Calculated properties

Na3BS3 (sodium orthothioborate) (C2/c, no. 15), neutral missing Na atom (v_{Na}) (site 1 of 2), 28-atom supercell, elemental reference states by SevenNet-l3i5 (machine-learned potential) => defect formation enthalpy ΔH_f 2.3 eV
CdAuKSe2 (P-1, no. 2), neutral missing Se atom (v_{Se}), 30-atom supercell, elemental reference states by PET-OMAD-S (machine-learned potential) => defect formation enthalpy ΔH_f 1.8 eV
Sn4In3AgBa2 (P-4m2, no. 115), neutral Ag-on-In antisite (Ag_{In}) (5-fold site), 30-atom supercell, elemental reference states by r2SCAN meta-GGA (remark: doubtful) => defect formation enthalpy ΔH_f -0.3 eV
nordenskiöldine (CaB2SnO6), neutral missing B atom (v_{B}), 40-atom supercell, elemental reference states by DFT (PBEsol) => defect formation enthalpy ΔH_f 10.7 eV
SrZn3Ga (I4mm), neutral Zn vacancy (4-fold site), 25-atom cell, from the pure elements by r2SCAN meta-GGA => defect formation enthalpy ΔH_f 0.9 eV
Sc6PtP2Se3 (P-1), neutral Se vacancy (site 2 of 2), 36-atom cell, from the pure elements by HSE06 hybrid DFT (remark: doubtful: it includes the strain energy of another functional's geometry) => defect formation enthalpy ΔH_f 4.4 eV
Co13Pd (Cm), neutral Co vacancy (site 3 of 13), 42-atom cell, Pd-rich by HSE06 hybrid DFT (remark: doubtful: it includes the strain energy of another functional's geometry) => defect formation enthalpy ΔH_f 0.5 eV
Hf3ZrO8 (Pm), neutral Zr vacancy, 48-atom cell, from the pure elements by MACE-MPA-0 (machine-learned potential) => defect formation enthalpy ΔH_f 14.5 eV